First-principles data

With GGA-PBEsol, we obtain for the (110) surface plane of CoPd2Ni in Pmm2 (t_film = 4.3 Å) a N(E) within ~0.2 eV of EF of 1.254 states/eV per atom, a spin polarization around the Fermi energy of -69.52 % and a maximum spin magnetic moment on a single atom of 2.021 μB.

With HSE, we obtain for BeZnO2 in P3m1 a computed Eg (direct) of 3.889 eV.

Calculations on the (11-20) surface plane of SnSiGe2 in P3m1 (8.2 Å film with H-terminated surfaces) with WC yield an IP of 4.59 eV.

With GGA-PBE, we obtain for Li_Pt in MgPtO2 in R-3m (1 out of 7) a unit-cell parameter a of 3.045 angstrom, a c lattice constant of 18.04 angstrom, an average of the 2 shortest interatomic distances from the doping site of 1.819 angstrom and a ΔV/V (per-atom volumes) of 3.335 %.

With PET-MAD-S 1.6 (machine-learned potential), we obtain for neutral Sn_Zr in ZrSnTe in P4/nmm (24-atom supercell, referenced to the pure elements) an energy of formation of 2.67 eV.

With r²SCAN, we obtain for neutral C_Si (site 2 of 4) in CSi4 in C2/m (30-site supercell) a N(E) within ~0.4 eV of EF of 0.064 states/eV per atom.

Calculations on S_P in TaNbMoP3 in R3 (1 out of 12) with PET-OMat-S (machine-learned potential) yield a ΔE_sub of 0.05 eV.

With PBE+D3(BJ), we obtain for neutral Vac_Ga (site 4 of 7) in InGa7Se8 in P3m1 (48-atom supercell, referenced to the pure elements) an energy of formation of 2.60 eV.